Calculated properties

With PBEsol, we obtain for Hg4Zn2Se3Te3 (Pm) an avg. distance from Se to its 4 NNs of 2.614 Å.
Calculations on VTaO₅ (Pmn2₁) with PBEsol yield a heat of formation of -2.60 eV/atom.